Calculated properties

Formula & Space group & Theory & Result \\
\hline
BaCs$_2$O$_7$Ta$_2$ & I4/mmm, no. 139 & DFT-r2SCAN & electrons per atom (filled shells, O 2p) 5.0; band centre from the valence band top (filled shells, O 2p) -2.03 eV \\
F$_6$IrLiNa & P$\bar{3}$1c, no. 163 & DFT-r2SCAN & electrons per atom (filled shells, Ir 5d) 6.4; band centre from the valence band top (filled shells, Ir 5d) -3.31 eV; electrons per atom (filled shells, F 2p) 5.6; band centre from the valence band top (filled shells, F 2p) -4.54 eV \\
BaHO$_2$Sc & P3$_2$21, no. 154 & DFT-r2SCAN & electrons per atom (filled shells, H 1s) 1.5; band centre from the valence band top (filled shells, H 1s) -1.49 eV \\
Ba$_2$InPt$_3$Sn$_4$ & P$\bar{4}$m2, no. 115 & DFT-r2SCAN & electrons per atom (filled shells, In 5p) 2.2; band centre from the Fermi level (filled shells, In 5p) -3.73 eV; electrons per atom (filled shells, Sn 5s) 1.5; band centre from the Fermi level (filled shells, Sn 5s) -7.51 eV; electrons per atom (filled shells, Sn 5p) 2.9; band centre from the Fermi level (filled shells, Sn 5p) -2.97 eV \\
C15H15ClCuN3 & Cmc21 & r2SCAN+rVV10 & electrons per atom (filled shells, C 2p) 2.5; band centre from the valence band top (filled shells, C 2p) -5.69 eV; electrons per atom (filled shells, Cl 3p) 5.7; band centre from the valence band top (filled shells, Cl 3p) -2.44 eV \\
Ba3Y3MgSe8 & R-3m & r2SCAN+rVV10 & electrons per atom (filled shells, Ba 5p) 6.0; band centre from the Fermi level (filled shells, Ba 5p) -14.40 eV; electrons per atom (filled shells, Y 4d) 1.8; electrons per atom (filled shells, Se 4p) 5.1; band centre from the Fermi level (filled shells, Se 4p) -3.74 eV \\
Cu$_4$Ga$_3$GeY$_2$ & P$\bar{4}$m2, no. 115 & DFT-r2SCAN & electrons per atom (filled shells, Ga 4p) 2.6; band centre from the Fermi level (filled shells, Ga 4p) -2.82 eV; electrons per atom (filled shells, Ge 4s) 1.4; band centre from the Fermi level (filled shells, Ge 4s) -9.02 eV; electrons per atom (filled shells, Ge 4p) 3.1; band centre from the Fermi level (filled shells, Ge 4p) -3.66 eV \\
Co$_7$Ga$_6$Zr$_4$ & Im$\bar{3}$m, no. 229 & DFT-r2SCAN & electrons per atom (filled shells, Ga 4p) 2.5; band centre from the Fermi level (filled shells, Ga 4p) -2.83 eV \\
In$_5$ZnZr$_6$ & Cmmm, no. 65 & DFT-r2SCAN & electrons per atom (filled shells, Zr 4d) 3.2; band centre from the Fermi level (filled shells, Zr 4d) -1.53 eV; electrons per atom (filled shells, Zn 3d) 9.9; band centre from the Fermi level (filled shells, Zn 3d) -7.10 eV; electrons per atom (filled shells, In 5s) 1.1; band centre from the Fermi level (filled shells, In 5s) -6.14 eV \\
SrCa2TeO6 & P21/c & DFT-r2SCAN & electrons per atom (filled shells, Te 5s) 0.7; band centre from the valence band top (filled shells, Te 5s) -8.61 eV; electrons per atom (filled shells, Te 5p) 1.2; band centre from the valence band top (filled shells, Te 5p) -4.70 eV; electrons per atom (filled shells, O 2p) 5.2; band centre from the valence band top (filled shells, O 2p) -1.81 eV \\
Ta5Ru4Rh & P4/mmm & DFT-r2SCAN & electrons per atom (filled shells, Ta 5d) 3.8; band centre from the Fermi level (filled shells, Ta 5d) -3.20 eV; electrons per atom (filled shells, Ru 4d) 7.3; band centre from the Fermi level (filled shells, Ru 4d) -3.33 eV; electrons per atom (filled shells, Rh 4d) 8.2; band centre from the Fermi level (filled shells, Rh 4d) -3.26 eV \\
CaO$_{11}$P$_4$ & P2$_1$/c, no. 14 & DFT-r2SCAN & electrons per atom (filled shells, P 3p) 1.2; band centre from the valence band top (filled shells, P 3p) -5.83 eV; electrons per atom (filled shells, O 2p) 5.0; band centre from the valence band top (filled shells, O 2p) -2.88 eV \\
H$_2$NaPSe$_2$ & C2/m, no. 12 & r2SCAN+rVV10 & electrons per atom (filled shells, P 3p) 3.1; electrons per atom (filled shells, H 1s) 0.9; band centre from the valence band top (filled shells, H 1s) -5.88 eV; electrons per atom (filled shells, Se 4p) 4.7; band centre from the valence band top (filled shells, Se 4p) -1.65 eV \\
InLa$_2$Ni$_4$Sn$_3$ & P$\bar{4}$m2, no. 115 & DFT-r2SCAN & electrons per atom (filled shells, In 5s) 1.2; band centre from the Fermi level (filled shells, In 5s) -5.77 eV; electrons per atom (filled shells, In 5p) 2.2; band centre from the Fermi level (filled shells, In 5p) -2.90 eV; electrons per atom (filled shells, Sn 5s) 1.4; band centre from the Fermi level (filled shells, Sn 5s) -7.71 eV \\
FeMnSi$_2$ & P4/mmm, no. 123 & DFT-r2SCAN & electrons per atom (filled shells, Mn 3d) 6.3; band centre from the Fermi level (filled shells, Mn 3d) -1.99 eV; electrons per atom (filled shells, Fe 3d) 7.2; band centre from the Fermi level (filled shells, Fe 3d) -2.09 eV; electrons per atom (filled shells, Si 3p) 2.8; band centre from the Fermi level (filled shells, Si 3p) -5.46 eV \\
CuLa$_2$O$_6$Rh & P2$_1$/m, no. 11 & r2SCAN+U & electrons per atom (filled shells, Rh 4d) 7.0; band centre from the Fermi level (filled shells, Rh 4d) -3.27 eV; electrons per atom (filled shells, O 2p) 4.8; band centre from the Fermi level (filled shells, O 2p) -3.09 eV \\
Br$_3$Y$_2$ & C2/m, no. 12 & r2SCAN+rVV10 & electrons per atom (filled shells, Y 4d) 1.8; band centre from the valence band top (filled shells, Y 4d) -2.40 eV; electrons per atom (filled shells, Br 4p) 5.3; band centre from the valence band top (filled shells, Br 4p) -4.99 eV \\
La$_3$Sb$_2$Y & Immm, no. 71 & r2SCAN+rVV10 & electrons per atom (filled shells, Sb 5s) 1.5; band centre from the Fermi level (filled shells, Sb 5s) -9.46 eV; electrons per atom (filled shells, Sb 5p) 3.7; band centre from the Fermi level (filled shells, Sb 5p) -2.75 eV \\
KScGeS$_{4}$ & P2$_{1}$/m, monoclinic & r2SCAN+rVV10 & electrons per atom (filled shells, S 3p) 4.7; band centre from the valence band top (filled shells, S 3p) -2.26 eV \\
SbTe$_5$Y$_5$ & C2/m, no. 12 & r2SCAN+rVV10 & electrons per atom (filled shells, Y 4d) 2.1; electrons per atom (filled shells, Sb 5s) 1.5; band centre from the Fermi level (filled shells, Sb 5s) -10.07 eV; electrons per atom (filled shells, Sb 5p) 3.9; band centre from the Fermi level (filled shells, Sb 5p) -3.12 eV; electrons per atom (filled shells, Te 5s) 1.7 \\
AgAuLa$_6$ & I4/mmm, no. 139 & DFT-r2SCAN & electrons per atom (filled shells, La 5d) 2.3; band centre from the Fermi level (filled shells, La 5d) -1.08 eV; electrons per atom (filled shells, La 4f) 0.1; band centre from the Fermi level (filled shells, La 4f) -0.89 eV; electrons per atom (filled shells, Ag 4d) 9.7; band centre from the Fermi level (filled shells, Ag 4d) -5.10 eV \\
ScTaPt4 & C2/m & DFT-r2SCAN & electrons per atom (filled shells, Sc 3d) 1.8; band centre from the Fermi level (filled shells, Sc 3d) -2.65 eV; electrons per atom (filled shells, Ta 5d) 3.8; band centre from the Fermi level (filled shells, Ta 5d) -3.26 eV; electrons per atom (filled shells, Pt 5d) 9.0; band centre from the Fermi level (filled shells, Pt 5d) -3.49 eV \\
AuPClF3 & Pnma & r2SCAN+rVV10 & electrons per atom (filled shells, F 2p) 5.1; band centre from the valence band top (filled shells, F 2p) -6.88 eV \\
Cm$_4$O$_3$Br$_4$ & Pmm2, no. 25 & r2SCAN+rVV10 & electrons per atom (filled shells, Br 4p) 5.3; band centre from the valence band top (filled shells, Br 4p) -5.12 eV \\